DFT results

1. crystalline InGaZnO₄ (R3m) containing 7.7×10²⁰ cm⁻³ of substitutional Nb on 6.25% of the Zn positions, crystal with Ga and Zn in separate layers, periodic array of neutral dopants, at the undoped r2SCAN lattice, no spin-orbit coupling: LAK on r2SCAN geometries (remark: the same calculation in HSE06 missed its lab check; dopant states pin the Fermi level, so the carrier count is an estimate) Drude effective mass in the c direction of the dopant-free host with the same number of electrons in rigid bands 0.440 m_e, rigid-band optical mass m*_opt perpendicular to c of the undoped crystal at matched electron density 0.419 m_e
2. InGaZnO4 (R3m) with W on 25% of the In sites (3.1×10²¹ cm⁻³), crystal with Ga and Zn in separate layers, periodic array of neutral dopants, at the undoped r2SCAN lattice, no spin-orbit coupling: DFT-r2SCAN (remark: the same calculation in HSE06 missed its lab check; dopant states pin the Fermi level, so the carrier count is an estimate) Drude effective mass in the c direction of the dopant-free host with the same number of electrons in rigid bands 0.377 m_e, rigid-band optical mass m*_opt perpendicular to c of the undoped crystal at matched electron density 0.373 m_e
3. tetragonal SnO₂ (P42/mnm) with 6.25% of the Sn atoms replaced by Sb (1.7×10²¹ cm⁻³), periodic array of neutral dopants, at the undoped r2SCAN lattice, no spin-orbit coupling: LAK on r2SCAN geometries (remark: the same calculation in HSE06 missed its lab check) Drude effective mass in the c direction of the dopant-free host with the same number of electrons in rigid bands 0.397 m_e, rigid-band optical mass m*_opt perpendicular to c of the undoped crystal at matched electron density 0.489 m_e
4. SnO2 (P42/mnm) with Sb on 3.12% of the Sn sites (8.6×10²⁰ cm⁻³), periodic array of neutral dopants, at the undoped r2SCAN lattice, no spin-orbit coupling: DFT-r2SCAN (remark: the same calculation in HSE06 missed its lab check) Drude effective mass in the c direction of the dopant-free host with the same number of electrons in rigid bands 0.332 m_e, rigid-band optical mass m*_opt perpendicular to c of the undoped crystal at matched electron density 0.405 m_e
5. heavily fluorine-doped ZnO (P63mc, 6.25% of the oxygen replaced, 2.6×10²¹ dopant atoms/cm³), periodic array of neutral dopants, at the undoped r2SCAN lattice, no spin-orbit coupling: TASK on r2SCAN geometries (remark: the same calculation in HSE06 missed its lab check) Drude effective mass in the c direction of the dopant-free host with the same number of electrons in rigid bands 0.545 m_e, rigid-band optical mass m*_opt perpendicular to c of the undoped crystal at matched electron density 0.567 m_e
6. 2H-MoSe₂ (space group P63/mmc) with Nb replacing 3.12% of the Mo atoms (5.0×10²⁰ cm⁻³), bulk layered crystal, periodic array of neutral dopants, at the undoped r2SCAN+rVV10 lattice, no spin-orbit coupling: LAK on r2SCAN+rVV10 geometries (remark: the same calculation in HSE06 missed its lab check) optical (conductivity) effective mass of holes in the c direction (undoped host, RBA, same carrier density) 1.34 m_e, Drude optical mass transverse to c for the rigid valence bands of the undoped host with the same number of holes 0.872 m_e
7. heavily tin-doped GaN (P63mc, 6.25% of the gallium replaced, 2.7×10²¹ dopant atoms/cm³), periodic array of neutral dopants, at the undoped r2SCAN lattice, no spin-orbit coupling: DFT-r2SCAN (remark: the same calculation in HSE06 missed its lab check) Drude effective mass in the c direction of the dopant-free host with the same number of electrons in rigid bands 0.593 m_e, rigid-band optical mass m*_opt perpendicular to c of the undoped crystal at matched electron density 0.663 m_e
8. Sb-doped 4H-SiC (P6₃mc, 1.0×10²¹ cm⁻³, 2.08% of C sites substituted), periodic array of neutral dopants, site beside 4 Si (hexagonal), at the undoped r2SCAN lattice, site symmetry 3m, no spin-orbit coupling: TASK on r2SCAN geometries (remark: the same calculation in HSE06 missed its lab check; another form is close in energy, and other methods may prefer it) Drude effective mass in the c direction of the dopant-free host with the same number of electrons in rigid bands 0.554 m_e, rigid-band optical mass m*_opt perpendicular to c of the undoped crystal at matched electron density 0.371 m_e